HSE06@PBE gives an ultrathin sheet of ZrSnS₄ (+3% uniaxial strain in its plane, at right angles to a shortest lattice vector, other dimensions held) an electron affinity of 6.07 eV.

PET-OMat-S (machine-learned potential) gives Ge₇C [#156] a formation energy of 0.34 eV/atom.